First-principles data

cubic Y2O3 [Ia-3], Ge on Y's site, on the Y site with 6 O neighbours at a mean 2.28 Å, net spin 1 μB at charge -2 and 0 μB at charge -3 by HSE06 hybrid DFT (remark: such values missed their lab check) → lattice relaxation energy in charge state -2, starting from the relaxed structure of charge state -3 0.92 eV, Huang–Rhys factor S for relaxation in charge state -2 from the geometry of charge state -3 22, energy of the effective phonon mode at charge -2, 1D configuration coordinate for the -2/-3 transition 34 meV, lattice relaxation energy in charge state -3, starting from the relaxed structure of charge state -2 0.90 eV, Huang–Rhys factor S for relaxation in charge state -3 from the geometry of charge state -2 22, energy of the effective phonon mode at charge -3, 1D configuration coordinate for the -2/-3 transition 34 meV
anatase titanium dioxide, Ni substituting for Ti, net spin 0 μB at charge 0 and 1 μB at charge -1 by HSE06 hybrid DFT (remark: the same atoms are lower as another defect; such values missed their lab check) → lattice relaxation energy in charge state 0, starting from the relaxed structure of charge state -1 0.92 eV, Huang–Rhys factor S for relaxation in charge state 0 from the geometry of charge state -1 14, energy of the effective phonon mode at charge 0, 1D configuration coordinate for the 0/-1 transition 56 meV, lattice relaxation energy in charge state -1, starting from the relaxed structure of charge state 0 0.97 eV, Huang–Rhys factor S for relaxation in charge state -1 from the geometry of charge state 0 15, energy of the effective phonon mode at charge -1, 1D configuration coordinate for the 0/-1 transition 58 meV
baddeleyite-type hafnium oxide, Ca–H complex (Ca_Hf–H_i), net spin 1 μB at charge 0 and 0 μB at charge -1 by r2SCAN meta-GGA (remark: one charge is never the lowest (negative U); from an extrapolated curve; such values missed their lab check) → lattice relaxation energy in charge state 0, starting from the relaxed structure of charge state -1 0.77 eV, Huang–Rhys factor S for relaxation in charge state 0 from the geometry of charge state -1 30
diamond-cubic germanium, C–N complex (C_Ge–N_Ge), net spin 0 μB at charge -1 and 1 μB at charge -2, in a metastable form at charge -1 by r2SCAN meta-GGA (remark: it has rearranged away from the named sites; one charge is never the lowest (negative U); depends on the cell's size; such values missed their lab check) → lattice relaxation energy in charge state -1, starting from the relaxed structure of charge state -2 0.02 eV, Huang–Rhys factor S for relaxation in charge state -1 from the geometry of charge state -2 2.6, energy of the effective phonon mode at charge -1, 1D configuration coordinate for the -1/-2 transition 10 meV, lattice relaxation energy in charge state -2, starting from the relaxed structure of charge state -1 0.03 eV, Huang–Rhys factor S for relaxation in charge state -2 from the geometry of charge state -1 3.1, energy of the effective phonon mode at charge -2, 1D configuration coordinate for the -1/-2 transition 10 meV
wurtzite zinc oxide, Pt substituting for Zn, net spin 0 μB at charge 0 and 1 μB at charge -1, in a metastable form at charge 0 by r2SCAN meta-GGA (remark: one charge would lose its carrier to a band; such values missed their lab check) → lattice relaxation energy in charge state 0, starting from the relaxed structure of charge state -1 0.63 eV, Huang–Rhys factor S for relaxation in charge state 0 from the geometry of charge state -1 23, energy of the effective phonon mode at charge 0, 1D configuration coordinate for the 0/-1 transition 21 meV, energy of the effective phonon mode at charge -1, 1D configuration coordinate for the 0/-1 transition 21 meV, emission FWHM at 0 K for hole capture in charge state -1 0.34 eV
diamond (carbon), S–H complex (S_C–H_i), net spin 0 μB at charge +1 and 1 μB at charge 0 by HISS (remark: such values missed their lab check) → lattice relaxation energy in charge state +1, starting from the relaxed structure of charge state 0 0.60 eV, Huang–Rhys factor S for relaxation in charge state +1 from the geometry of charge state 0 8.5, energy of the effective phonon mode at charge +1, 1D configuration coordinate for the +1/0 transition 71 meV, lattice relaxation energy in charge state 0, starting from the relaxed structure of charge state +1 0.48 eV, Huang–Rhys factor S for relaxation in charge state 0 from the geometry of charge state +1 7.2, energy of the effective phonon mode at charge 0, 1D configuration coordinate for the +1/0 transition 66 meV
zincblende gallium arsenide [No. 216], Na substituting for Ga, net spin 1 μB at charge -1 and 0 μB at charge -2 by HSE06 hybrid DFT (remark: from an extrapolated curve; such values missed their lab check) → lattice relaxation energy in charge state -1, starting from the relaxed structure of charge state -2 0.25 eV, Huang–Rhys factor S for relaxation in charge state -1 from the geometry of charge state -2 24
monoclinic zirconia, Cu substituting for Zr, net spin 2 μB at charge +1 and 1 μB at charge 0 by DD-r2SCAN (remark: the same atoms are lower as another defect; from an extrapolated curve; such values missed their lab check) → lattice relaxation energy in charge state +1, starting from the relaxed structure of charge state 0 1.07 eV, Huang–Rhys factor S for relaxation in charge state +1 from the geometry of charge state 0 31
tetragonal ordered Ge0.25Si0.75 [No. 115], Ta substituting for Si, an ordered alloy, on the 2g site with 2 Si + 2 Ge neighbours at a mean 2.38 Å by DD-RSH-CAM (remark: a charge may not be stable; unreliable, as a larger cell changes the relaxation energy greatly; this method missed its lab check on levels) → lattice relaxation energy for hole capture by the 0 charge state 0.26 eV
diamond cubic Si [Fd-3m], Zn on Si's site next to interstitial C, net spin 1 μB at charge +1 and 0 μB at charge 0 by HSE06 hybrid DFT (remark: it has rearranged away from the named sites; the same atoms are lower as another defect; such values missed their lab check) → lattice relaxation energy in charge state +1, starting from the relaxed structure of charge state 0 0.25 eV, Huang–Rhys factor S for relaxation in charge state +1 from the geometry of charge state 0 22, energy of the effective phonon mode at charge +1, 1D configuration coordinate for the +1/0 transition 11 meV, lattice relaxation energy in charge state 0, starting from the relaxed structure of charge state +1 0.28 eV, Huang–Rhys factor S for relaxation in charge state 0 from the geometry of charge state +1 25, energy of the effective phonon mode at charge 0, 1D configuration coordinate for the +1/0 transition 11 meV
wurtzite gallium nitride, Be–vacancy complex (Be_Ga–Vac_Ga), net spin 1 μB at charge +1 and 0 μB at charge 0, in a metastable form at charge 0 by DD-r2SCAN (remark: the same atoms are lower as another defect; such values missed their lab check) → lattice relaxation energy in charge state +1, starting from the relaxed structure of charge state 0 0.70 eV, Huang–Rhys factor S for relaxation in charge state +1 from the geometry of charge state 0 15, energy of the effective phonon mode at charge +1, 1D configuration coordinate for the +1/0 transition 42 meV, lattice relaxation energy in charge state 0, starting from the relaxed structure of charge state +1 0.72 eV, Huang–Rhys factor S for relaxation in charge state 0 from the geometry of charge state +1 15, energy of the effective phonon mode at charge 0, 1D configuration coordinate for the +1/0 transition 44 meV
4H-silicon carbide [No. 186], N–O complex (N_C–O_C), on the hexagonal site of C and the quasi-cubic site of C, net spin 1 μB at charge 0 and 0 μB at charge -1, in a metastable form at charge 0 by r2SCAN meta-GGA (remark: one charge is never the lowest (negative U); it has rearranged away from the named sites; such values missed their lab check) → lattice relaxation energy in charge state 0, starting from the relaxed structure of charge state -1 0.69 eV
sinoite (disilicon dinitride oxide), Mn substituting for Si, net spin 4 μB at charge -1 and 5 μB at charge -2 by DD-r2SCAN (remark: such values missed their lab check) → lattice relaxation energy in charge state -1, starting from the relaxed structure of charge state -2 1.12 eV, Huang–Rhys factor S for relaxation in charge state -1 from the geometry of charge state -2 23, energy of the effective phonon mode at charge -1, 1D configuration coordinate for the -1/-2 transition 42 meV, lattice relaxation energy in charge state -2, starting from the relaxed structure of charge state -1 1.13 eV, Huang–Rhys factor S for relaxation in charge state -2 from the geometry of charge state -1 24, energy of the effective phonon mode at charge -2, 1D configuration coordinate for the -1/-2 transition 40 meV
cubic magnesium oxide [No. 225], Tc substituting for Mg, net spin 1 μB at charge 0 and 0 μB at charge -1 by HISS (remark: such values missed their lab check) → lattice relaxation energy in charge state 0, starting from the relaxed structure of charge state -1 1.24 eV, Huang–Rhys factor S for relaxation in charge state 0 from the geometry of charge state -1 16, energy of the effective phonon mode at charge 0, 1D configuration coordinate for the 0/-1 transition 75 meV, lattice relaxation energy in charge state -1, starting from the relaxed structure of charge state 0 1.27 eV, Huang–Rhys factor S for relaxation in charge state -1 from the geometry of charge state 0 16, energy of the effective phonon mode at charge -1, 1D configuration coordinate for the 0/-1 transition 74 meV
monoclinic gallium oxide, vanadium substituting for Ga, on the Ga site with 6 O neighbours at a mean 2.00 Å, net spin 1 μB at charge +1 and 2 μB at charge 0 by DD-r2SCAN (remark: such values missed their lab check) → lattice relaxation energy in charge state +1, starting from the relaxed structure of charge state 0 1.06 eV, Huang–Rhys factor S for relaxation in charge state +1 from the geometry of charge state 0 17, energy of the effective phonon mode at charge +1, 1D configuration coordinate for the +1/0 transition 58 meV, lattice relaxation energy in charge state 0, starting from the relaxed structure of charge state +1 1.09 eV, Huang–Rhys factor S for relaxation in charge state 0 from the geometry of charge state +1 18, energy of the effective phonon mode at charge 0, 1D configuration coordinate for the +1/0 transition 55 meV
quartz (silica) [No. 154], interstitial B atom, net spin 1 μB at charge +2 and 0 μB at charge +1, in a metastable form at charge +2 by DD-r2SCAN (remark: one charge is never the lowest (negative U); such values missed their lab check) → lattice relaxation energy in charge state +2, starting from the relaxed structure of charge state +1 2.10 eV, Huang–Rhys factor S for relaxation in charge state +2 from the geometry of charge state +1 63, energy of the effective phonon mode at charge +2, 1D configuration coordinate for the +2/+1 transition 29 meV, lattice relaxation energy in charge state +1, starting from the relaxed structure of charge state +2 2.59 eV, Huang–Rhys factor S for relaxation in charge state +1 from the geometry of charge state +2 61, energy of the effective phonon mode at charge +1, 1D configuration coordinate for the +2/+1 transition 39 meV